Task: estimate the DFT-PBEsol result for Cd2HgSSe2 [P3m1].
Answer: mean atomic volume 27.2 Å^3/atom

Task: estimate the DFT-PBEsol result for Nb2TiNi [P4mm].
Answer: mean atomic volume 15.5 Å^3/atom

Task: estimate the WC result for LiMg2NS [P4/mmm].
Answer: mean atomic volume 13.5 Å^3/atom

Task: estimate the PET-OMAD-S (machine-learned potential) result for ScAgO₂ [P6₃/mmc, No. 194] (at 16 GPa).
Answer: mean atomic volume 12.2 Å^3/atom

Q: What does hybrid DFT (HSE06) give for CaAu₂SiSTe₃ [Cm, No. 8]?
A: The mean atomic volume is 28.7 Å^3/atom.

Task: estimate the DFT-PBEsol result for Re₃Si₄ [I4/mmm, No. 139] (at 8 GPa).
Answer: mean atomic volume 12.6 Å^3/atom

Task: estimate the DFT-PBEsol result for Na₂HOBr [P2₁/m, No. 11].
Answer: mean atomic volume 16.5 Å^3/atom

Task: estimate the DFT-PBEsol result for Na₄CsI₅ [Immm, No. 71].
Answer: mean atomic volume 37.9 Å^3/atom

Task: estimate the HISS result for Cu₃SbTe₂S₂ [Cmm2, No. 35].
Answer: mean atomic volume 23.4 Å^3/atom

Task: estimate the r²SCAN+SOC result for PdGa₂ [Fm3̄m, No. 225].
Answer: mean atomic volume 17.3 Å^3/atom

Task: estimate the HSE06+D3(BJ) result for Zr₂SSeTe₂ [P3m1, No. 156] (at 1.5 GPa).
Answer: mean atomic volume 24.4 Å^3/atom

Task: estimate the r²SCANh result for CdZn₂Te₃ [P3m1, No. 156] (at 1.5 GPa).
Answer: mean atomic volume 29.7 Å^3/atom